DFT results

Ag4Zn3Al2 (P-1) by DFT (r2SCAN) -> logarithmic average phonon frequency ω_log in r2SCAN 14.2 meV, λ⟨ω²⟩ (r2SCAN) 96 meV²
La2Te (I4/mmm) by DFT (r2SCAN) -> logarithmic average phonon frequency ω_log in r2SCAN 9.3 meV, r2SCAN London penetration depth λL in the clean limit 74 nm, ξ0 (clean limit, r2SCAN) 128 nm, Fermi-surface variation of the superconducting energy gap Δ calculated with r2SCAN 160 %, λ⟨ω²⟩ (r2SCAN) 71 meV²
Y2ScGe2 (P4/mbm) by DFT (r2SCAN) -> logarithmic average phonon frequency ω_log in r2SCAN 15.3 meV, r2SCAN London penetration depth λL in the clean limit 87 nm, ξ0 (clean limit, r2SCAN) 97 nm, Fermi-surface variation of the superconducting energy gap Δ calculated with r2SCAN 118 %, λ⟨ω²⟩ (r2SCAN) 185 meV²
LaIr2Ge2 (P4/nmm) by DFT (r2SCAN) -> logarithmic average phonon frequency ω_log in r2SCAN 10.7 meV, r2SCAN London penetration depth λL in the clean limit 65 nm, ξ0 (clean limit, r2SCAN) 218 nm, Fermi-surface variation of the superconducting energy gap Δ calculated with r2SCAN 38 %, λ⟨ω²⟩ (r2SCAN) 118 meV²
BaCu2Ga (R-3m) by DFT (r2SCAN) -> logarithmic average phonon frequency ω_log in r2SCAN 8.5 meV, r2SCAN London penetration depth λL in the clean limit 47 nm, ξ0 (clean limit, r2SCAN) 750 nm, λ⟨ω²⟩ (r2SCAN) 63 meV²
Hf4N3 (C2/m) by DFT (r2SCAN) -> logarithmic average phonon frequency ω_log in r2SCAN 22.5 meV, r2SCAN London penetration depth λL in the clean limit 58 nm, ξ0 (clean limit, r2SCAN) 375 nm, Fermi-surface variation of the superconducting energy gap Δ calculated with r2SCAN 45 %, λ⟨ω²⟩ (r2SCAN) 609 meV²
Sc3Ir3Ge2B (P-62m) by DFT (r2SCAN) -> logarithmic average phonon frequency ω_log in r2SCAN 14.4 meV, r2SCAN London penetration depth λL in the clean limit 49 nm, ξ0 (clean limit, r2SCAN) 471 nm, Fermi-surface variation of the superconducting energy gap Δ calculated with r2SCAN 51 %, λ⟨ω²⟩ (r2SCAN) 250 meV²
YRu2Si2 (I4/mmm) by DFT (r2SCAN) -> logarithmic average phonon frequency ω_log in r2SCAN 21.3 meV, λ⟨ω²⟩ (r2SCAN) 213 meV²